Li2PtAl (F-43m) / PBEsol / B0 92 GPa